Ba₂PtZrO₆ in Fm3̄m, Ba vacancy by r2SCAN with HSE06 band edges (remark: further charges may be stable) -> trap level E_t − E_v (-/2-) 0.49 eV, trap depth E_c − E_t (-/2-) 2.82 eV
β-PbO, O interstitial by DD-RSH-CAM -> trap level E_t − E_v (2+/0) 1.04 eV, trap depth E_c − E_t (2+/0) 2.34 eV, trap level E_t − E_v (0/2-) 2.27 eV, trap depth E_c − E_t (0/2-) 1.11 eV